DFT results

1. cubic BN (#216), Siᵢ defect, using elemental reference phases for the atomic chemical potentials: rev-vdW-DF2 with HSE06 band edges (remark: a lower state may be missing; the guest may have taken a host atom's site; not checked against measurements) formation energy (EF = Eg/2) 13.29 eV, favored charge state for the Fermi level at the gap center 0.00 e
2. Cu (111), bare, reaction [C4H9S]* + Hf(NMe2)4 → NMe2* + [C4H9S]Hf(NMe2)3* (Hf(NMe2)4 = tetrakis(dimethylamido)hafnium) at a full inhibitor layer of diethyl sulfide (bound by Et2S → C4H9S* + ½ H2; 2.7 per nm²), in-plane cell area 1.48 nm²: rev-vdW-DF2//r2SCAN+rVV10 (remark: not checked against measurements) transition-state energy relative to the separated reactants 1.42 eV, activation energy from the adsorbed state 2.06 eV, ΔE, separated reactants → adsorbed products 0.93 eV
3. bare (0001)-oriented ruthenium surface, ordered monolayer of the thiol C11H25NS (R-SH → RS* + ½ H2, R = 11-aminoundecyl), molecules packed at 5.29 per nm², 1 to a cell: r2SCAN+rVV10 on rev-vdW-DF2 geometries (remark: not checked against measurements) average reaction energy per adsorbate (uncoated surface and gas as reference, negative = favourable) -3.23 eV, work function of the bare surface 5.16 eV
4. MoI₂* on the Si-terminated hexagonal MoSi₂(10-11) surface: RPBE//rev-vdW-DF2 (remark: the same calculation in rev-vdW-DF2 missed its lab check) formation energy relative to Mo(s), HI(g) and H₂(g) -1.77 eV
5. bare RuAl(110), surface Ru atom (bonded to 6 Al and 4 Ru, and to N of the adsorbate; 0.3 Å above the adsorbate-free surface's top heavy atom; one of 2 alike) beside intact adsorbed Ta(NMe2)5, coverage 1.00 per nm²: r2SCAN ΔSCF on r2SCAN+rVV10 geometries (remark: its lab check passed, but had no case like this; at best metastable, as a reacted form is lower) Ru 3d5/2 binding energy shift relative to the substrate peak 0.35 eV, Ru 3d5/2 BE shift from the substrate line (initial-state part only) 0.42 eV, Ru 3d5/2 XPS shift due to final-state effects, measured from the substrate's own peak -0.07 eV
6. 2H-MoS2 (P63/mmc) with V on 4.17% of the Mo sites (7.7×10²⁰ cm⁻³), bulk layered crystal, periodic array of neutral dopants, at the undoped r2SCAN+rVV10 lattice, no spin-orbit coupling: HSE06 on r2SCAN+rVV10 geometries (remark: this method missed its lab check) optical m* for p-type carriers 0.807 m_e, unscreened plasma energy ħω_p 1.15 eV
7. gaseous GaMe3(py), py: pyridine: PBE0-D3(BJ) d(Ga-C), centre to ligand 1.984 Å, d(Ga-N), centre to ligand 2.160 Å, IAO charge on the central Ga 0.83 e, q_Bader(Ga), central atom 1.38 e
8. aluminum cluster (n = 6) on a bare alpha-phase Al₂O₃(0001) substrate, adsorbed without reacting with the surface: r2SCAN+rVV10 (remark: this method missed its lab check; the flat form isn't level) energy of the heaped or upright form less the flat-lying form -0.33 eV
9. near-interface N-Ga3 dangling bond for Al₂O₃ on GaN(0001), 1.1 Å into the GaN from interface 2, the N face, (000-1), of GaN against Al2O3, total charge 0, reaction: N-H + H′2 → N-H′ + HH′: RPBE + transition-state theory with a kT/h prefactor (remark: one path at one site in one model; not checked against measurements) log10 of the ZPE-corrected forward rate constant in s⁻¹ at 125 °C -8.5, log10 of the ZPE-corrected forward rate constant in s⁻¹ at 400 °C 0.5, log10 of the backward rate constant in s⁻¹, including ZPE correction, at 125 °C -8.5, log10 of the backward rate constant in s⁻¹, including ZPE correction, at 400 °C 0.5
10. SiO₂ film on the Si(001) substrate, O atom (bonded to 2 Si at 1.63 Å with an angle of 127°; 2.7 Å from the defect's centre; 2.9 Å into the amorphous SiO2 from the interface) at a Si dangling bond (backed by three Si, a model of the Pb1 centre) with added OH (charge 0; 0.5 Å into the amorphous SiO2 from the interface) in a stack: PBEsol ΔSCF on HSE06 geometries (remark: atoms' shifts narrowly missed their lab check; one small model of the interface) O 1s BE shift vs. the same atom without the defect 0.30 eV, contribution of initial-state effects to the oxygen 1s XPS shift compared with the same atom without the defect 0.38 eV, final-state relaxation contribution to the O 1s BE shift vs. the same atom with no defect -0.08 eV
11. a-In–Ga–Zn–O with cation ratio In:Ga:Zn = 1:2:1, In atom (bonded to 5 O and 1 H; to 5 O without the defect; 1.90 Å from the defect) at an O vacancy holding one H (charge +1; as H on metal; the missing O was bonded to 1 In and 2 Ga; nearest metals Ga at 1.9 Å, In at 2.0 Å, Ga at 2.9 Å, In at 3.1 Å and Zn at 3.3 Å): DFT-r2SCAN (remark: such values missed their lab check, which had only other elements; a learned potential made the glass; includes a lasting rearrangement of the glass) ¹¹⁵In NQCC (C_Q) 299 MHz, quadrupolar asymmetry parameter ηQ 0.30
12. a 4-layer stack of InSe in AbbA CaaC AccA CaaC stacking, sites lettered from the bottom, anions in capitals: optB86b-vdW (remark: not checked against measurements) mean electrostatic potential at the atomic positions in layer 2 referenced to that in layer 1 (bottom layer counted first) 27.0 mV, mean electrostatic potential at the atomic positions in layer 3 referenced to that in layer 2 (bottom layer counted first) -3.4 mV, mean electrostatic potential at the atomic positions in layer 4 referenced to that in layer 3 (bottom layer counted first) -18.7 mV
13. low-density amorphous InGaZnO₄ (4.75 g/cm³), Zn atom (neighbours O at 1.92 and 1.94 Å; H at 1.53 Å; nearest metal Zn at 2.87 Å; 1.53 Å from the defect) at an O vacancy holding one H (charge -1; as H on metal; the missing O was bonded to 2 In and 1 Zn; nearest metals In at 1.4 Å, In at 2.4 Å, Zn at 2.6 Å, Ga at 3.1 Å and In at 3.7 Å): DFT-r2SCAN (remark: not checked against measurements; a learned potential made the glass; metals trap two of the electrons, and in HSE06 such forms are almost never as stable as charge +1; without the cell's charged background, about 0.2 eV higher per unit of positive charge; with the core hole its sign may differ) initial-state contribution to the Zn 1s binding energy shift from the average over Zn atoms in the defect-free film -0.18 eV, ΔEB(Zn 1s, initial state) with respect to the same site in the defect-free cell -0.25 eV
14. intermediate of the gas-phase silylation Pt(acac)2 + SiH4 → Pt(SiH3)(acac) + Hacac, singlet, whose only reacting bonds are the old Pt-O and the new Pt-Si; Hacac: acetylacetone (enol), acac: acetylacetonate: r2SCAN-D4//ωB97X-D3(BJ) (remark: not checked against measurements) relative enthalpy ΔH at 298 K (isolated reactants taken as zero) -53.8 kJ mol⁻¹
15. bare (111) surface of Cu₂O, ordered monolayer of the amine C8H19N (R-NH2 → RNH2*, R = octyl), molecules packed at 3.23 per nm², 1 to a cell: BEEF-vdW on rev-vdW-DF2 geometries (remark: not checked against measurements; a non-stoichiometric surface may be more stable; includes a rearrangement of the surface) average reaction energy per adsorbate (uncoated surface and gas as reference, negative = favourable) -1.90 eV
16. diamond cubic Si (#227), Znᵢ defect, most stable configuration on the diffusion path: DFT-PBEsol (remark: the same calculation in r2SCAN missed its lab check) V_rel (q = +2, EF = VBM) 10.6 Å3, defect relaxation volume in charge state +2 at EF = E_CBM 4.6 Å3